Simulation summary

Task: estimate the optB88-vdW//rev-vdW-DF2 result for the elementary step *HCOOH → *HCOO + *H on Ru(0001) in the presence of 1.9 adsorbed MeCp per nm² (lateral cell area: 1.59 nm²) (remark: the same calculation in rev-vdW-DF2 missed its lab check on clean surfaces' barriers; the clean surface's cell may differ in width).
Answer: E$_{TS}$(covered) − E$_{TS}$(clean), both relative to the gas phase -0.09 eV

Q: What does optB88-vdW//rev-vdW-DF2 give for the reaction CoH(PF3)4* + H* → Co(PF3)4* + H2* on Co/Si-terminated CoSi(100) precovered with 10.2 H per nm² (1.56 nm² cell) (remark: the same calculation in rev-vdW-DF2 missed its lab check on clean surfaces' barriers; the clean surface's cell may differ in width)?
A: The E$_{TS}$(covered) − E$_{TS}$(clean), both relative to the gas phase is 0.59 eV.

Q: What does RPBE//rev-vdW-DF2 give for the reaction IrF6* → IrF5* + F* on Ir(111) precovered with 21.3 B per nm² (1.03 nm² cell) (remark: the surface itself rearranges; the search may have missed a lower arrangement of the layer; it binds differently on the clean surface)?
A: The E$_{TS}$(covered) − E$_{TS}$(clean), both relative to the gas phase is -3.04 eV.

Task: estimate the r2SCAN+rVV10//rev-vdW-DF2 result for the reaction SiH2Cl2* → SiH2Cl* + Cl* on Si-terminated TaSi2(10-12) precovered with 7.9 Br per nm² (1.53 nm² cell) (remark: the same calculation in rev-vdW-DF2 missed its lab check on clean surfaces' barriers; the layer has a lower arrangement that the search missed; the surface itself rearranges; the layer rearranges into a higher form than its reference, and a lower one may exist; may include a further rebuilding of the surface; only an estimate, as no saddle converged; it binds differently on the clean surface).
Answer: E$_{TS}$(covered) − E$_{TS}$(clean), both relative to the gas phase 2.88 eV

Task: estimate the r2SCAN+rVV10//rev-vdW-DF2 result for the reaction Si2Cl6* → SiCl2SiCl3* + Cl* on Si-terminated CoSi2(111) precovered with 5.4 Co per nm² (1.12 nm² cell) (remark: the same calculation in rev-vdW-DF2 missed its lab check on clean surfaces' barriers; may include the slab's own magnetism; the saddle is mainly another motion than the bond's breaking; it binds differently on the clean surface).
Answer: E$_{TS}$(covered) − E$_{TS}$(clean), both relative to the gas phase -1.34 eV

Task: estimate the RPBE//rev-vdW-DF2 result for the reaction SiF$_{4}$* → SiF$_{3}$* + F* on Ru/Si-terminated CsCl-type RuSi(110) precovered with 3.1 Cl per nm² (lateral cell area: 0.97 nm²) (remark: DFT didn't follow the whole path; it binds differently on the clean surface).
Answer: E$_{TS}$(covered) − E$_{TS}$(clean), both relative to the gas phase -0.08 eV

Task: estimate the r2SCAN+rVV10//rev-vdW-DF2 result for the reaction Cu(acac)2* → Cu(CH3C(O)CHC(CH2)O)(acac)* + H* on Al-terminated θ-CuAl2(001) precovered with 1.6 CH3CH(CH2)CH3 per nm² (1.83 nm² cell, acac: acetylacetonate) (remark: the same calculation in rev-vdW-DF2 missed its lab check on clean surfaces' barriers; the surface itself rearranges; counts from the reactant's rearranged layer; the clean surface was searched harder than the layer; the clean surface's value is doubtful).
Answer: E$_{TS}$(covered) − E$_{TS}$(clean), both relative to the gas phase -0.54 eV

Q: What does r2SCAN+rVV10//rev-vdW-DF2 give for the reaction chd* → cyclo[CH$_{2}$CHCHCHCHCH]* + H* on Mo(110) precovered with 10.7 O per nm² (1.12 nm² cell, chd: 1,3-cyclohexadiene) (remark: the same calculation in rev-vdW-DF2 missed its lab check on clean surfaces' barriers; the layer has a lower arrangement that the search missed; the layer rearranges into a higher form than its reference, and a lower one may exist)?
A: The E$_{TS}$(covered) − E$_{TS}$(clean), both relative to the gas phase is 0.69 eV.

Q: What does RPBE//rev-vdW-DF2 give for the decomposition of surface-bound RhCl(PF3)2 to surface-bound Rh(PF3)2 and Cl on Rh(211) with 7.3 coadsorbed CO per nm² (cell cross-section 1.78 nm^2) (remark: the clean surface's value is doubtful)?
A: The E$_{TS}$(covered) − E$_{TS}$(clean), both relative to the gas phase is 1.98 eV.

Task: estimate the optB88-vdW//rev-vdW-DF2 result for the reaction Mo(N(CH3)2)4* → Mo(CH3NCH2)(N(CH3)2)3* + H* on Si-terminated tetragonal MoSi2(112) precovered with 4.8 H per nm² (lateral cell area: 1.65 nm²) (remark: the same calculation in rev-vdW-DF2 missed its lab check on clean surfaces' barriers; the surface itself rearranges; the clean surface was searched harder than the layer; the clean surface's value is doubtful).
Answer: E$_{TS}$(covered) − E$_{TS}$(clean), both relative to the gas phase -0.19 eV

Task: estimate the rev-vdW-DF2 result for the reaction SiH3Cl* → SiH3* + Cl* on Si-terminated Mo3Si(110) precovered with 8.9 Si per nm² (1.35 nm² cell) (remark: this method missed its lab check on clean surfaces' barriers; it binds differently on the clean surface).
Answer: E$_{TS}$(covered) − E$_{TS}$(clean), both relative to the gas phase 1.44 eV

Task: estimate the RPBE//rev-vdW-DF2 result for the reaction Rh(CH2CHCH2)(CO)2* → Rh(CO)2* + CH2CHCH2* on Si-terminated MnP-type RhSi(011) (axes b < a < c) precovered with 3.8 CH2CHCH2 per nm² (lateral cell area: 1.58 nm²) (remark: the layer has a lower arrangement that the search missed; the saddle has no imaginary mode on a rigid slab; the surface itself rearranges).
Answer: E$_{TS}$(covered) − E$_{TS}$(clean), both relative to the gas phase 2.31 eV